r2SCAN+rVV10 gives Hf0.5Zr0.5O2, polar orthorhombic phase (Pca21) ((011) film, in-plane biaxial strain +3%, a single quasi-random Hf16Zr16O64 configuration) a mean atomic charge of Hf from Bader analysis of 2.73 e, a mean atomic charge of Zr from Bader analysis of 2.69 e and a mean atomic charge of O from Bader analysis of -1.36 e.
r2SCAN+rVV10 predicts that HfO2, polar orthorhombic phase (Pca21) (0% biaxial strain relative to the polar phase's (101) plane, lowest-energy orientation for this phase) has a mean atomic charge of Hf from Bader analysis of 2.73 e and a mean atomic charge of O from Bader analysis of -1.37 e.
r2SCAN+rVV10 gives t-phase (P42/nmc) HfO2 with an uncompensated O-vacancy concentration of 3.12% of O sites (epitaxially matched to polar-phase (001) at -2% in-plane biaxial strain, oriented to minimize its own energy, Hf32O62 cell) a mean atomic charge of Hf from Bader analysis of 2.66 e and a mean atomic charge of O from Bader analysis of -1.37 e.